Calculated properties

crystal, case, functional, WBI(Co–O_carboxyl), minimum cobalt–water Wiberg bond index, max. WBI(Co–OH2)
[Co(C2H3O2)(H2O)5]²⁺(aq), "octahedral, singlet, ligand bound by 1 carboxyl O; ligand, in any protonation state: acetate", ωB97M-V/SMD//B3LYP-D4 with no outer waters, 0.47, 0.30, 0.41